Calculated properties

| formula | space group | case | theory | result |
|---|---|---|---|---|
| AuC2N3 | No. 63 | -1.2% biaxial strain in the (001) plane | r2SCAN+rVV10 | energy relative to the unstrained cell 0.555 meV/atom; mean in-plane stress, positive in tension -0.568 GPa |
| hexagonal barium bromide | - | +3% uniaxial strain along [1-100], other dimensions held | GGA-PBEsol | energy relative to the unstrained cell 4.236 meV/atom; uniaxial stress, positive in tension 1.335 GPa |
| SnSi7 | No. 115 | +2.4% biaxial strain in the (001) plane, other dimensions held | rSCAN | energy relative to the unstrained cell 15.12 meV/atom; mean in-plane stress, positive in tension 4.450 GPa |
| Zn5S4Te | P3m1 | -2% uniaxial strain along [1-100] | GGA-PBEsol | energy relative to the unstrained cell 2.268 meV/atom; uniaxial stress, positive in tension -1.702 GPa |
| thortveitite-type indium germanate | No. 12 | +0.5% biaxial strain in the (001) plane | GAM | energy relative to the unstrained cell 0.256 meV/atom; mean in-plane stress, positive in tension 0.866 GPa |
| RbNaZnS2 | No. 15 | +3.6% shear strain between [010] and [100] | LDA | energy relative to the unstrained cell 1.443 meV/atom; shear stress 0.531 GPa |
| HfSnO4 | No. 65 | -2.25% biaxial strain in the (100) plane | PET-MAD-S 1.6 (machine-learned potential) | energy relative to the unstrained cell 22.57 meV/atom; mean in-plane stress, positive in tension -13.63 GPa |
| PtIn2 | No. 225 | +2.4% biaxial strain in the (111) plane, other dimensions held | PET-OMAD-S (machine-learned potential) | energy relative to the unstrained cell 15.64 meV/atom; mean in-plane stress, positive in tension 4.574 GPa |
| zinc-blende gallium(III) nitride | No. 216 | +1.5% shear strain between [110] and [001] | PBEsol+D3(BJ) | energy relative to the unstrained cell 1.213 meV/atom; shear stress 2.311 GPa |
| GaAlSSe2 | Cc | -4.5% biaxial strain in the (001) plane, other dimensions held | OFR2 | energy relative to the unstrained cell 36.45 meV/atom; mean in-plane stress, positive in tension -5.893 GPa |
| YHBr2 | P63/mmc | +2.4% biaxial strain in the (0001) plane | rVV10 | energy relative to the unstrained cell 8.784 meV/atom; mean in-plane stress, positive in tension 2.516 GPa |
| Cu3AgCl4 | No. 121 | -0.8% biaxial strain in the (001) plane | r2SCAN+D4 | energy relative to the unstrained cell 0.155 meV/atom; mean in-plane stress, positive in tension -0.147 GPa |
| α-cristobalite SiO2 | P41212 | +1% biaxial strain in the (100) plane | GGA-PBEsol | energy relative to the unstrained cell -0.018 meV/atom; mean in-plane stress, positive in tension 0.362 GPa |
| K2Li3I5 | No. 12 | +3.6% shear strain between [001] and [010] | r2SCAN+D3(BJ) | energy relative to the unstrained cell 1.156 meV/atom; shear stress 0.306 GPa |
| Na2InGaH4 | Amm2 | +2.4% uniaxial strain along [001] | r²SCAN | energy relative to the unstrained cell 1.099 meV/atom; uniaxial stress, positive in tension 0.904 GPa |
| Y6MoO12 | No. 148 | +4.5% shear strain between [11-20] and [1-100] | GGA-PBEsol | energy relative to the unstrained cell 4.949 meV/atom; shear stress 2.670 GPa |
| RuCoNiAl3 | No. 99 | -2% biaxial strain in the (001) plane | r²SCAN | energy relative to the unstrained cell 10.90 meV/atom; mean in-plane stress, positive in tension -7.433 GPa |
| Ag2Al2Se3Te | C2 | -1% biaxial strain in the (001) plane | r²SCAN | energy relative to the unstrained cell 1.071 meV/atom; mean in-plane stress, positive in tension -0.658 GPa |
| wurtzite magnesium selenide | - | -3% biaxial strain in the (10-10) plane | PBEsol+D3(BJ)+SOC | energy relative to the unstrained cell 8.169 meV/atom; mean in-plane stress, positive in tension -1.663 GPa |
| YSH | No. 194 | +1% biaxial strain in the (11-20) plane | PET-OMat-S (machine-learned potential) | energy relative to the unstrained cell 2.063 meV/atom; mean in-plane stress, positive in tension 1.964 GPa |
| zinc-blende silicon carbide | - | +1.5% shear strain between [110] and [001] | GGA-PBEsol | energy relative to the unstrained cell 1.771 meV/atom; shear stress 3.657 GPa |
| SnGeO4 | No. 119 | +2% biaxial strain in the (001) plane, other dimensions held | GGA-PBEsol | energy relative to the unstrained cell 9.737 meV/atom; mean in-plane stress, positive in tension 6.502 GPa |
| Sc4TiO8 | C2/m | -0.75% biaxial strain in the (010) plane | r²SCAN | energy relative to the unstrained cell 1.175 meV/atom; mean in-plane stress, positive in tension -2.067 GPa |
| NaLuO2 | No. 194 | -1% uniaxial strain along [1-100] | r²SCAN | energy relative to the unstrained cell 0.969 meV/atom; uniaxial stress, positive in tension -2.352 GPa |